With PBEsol, we obtain for ZrRh4Au4 (space group I4/mmm) a density of states within about 0.2 eV of the Fermi level of 1.016 states/eV per atom.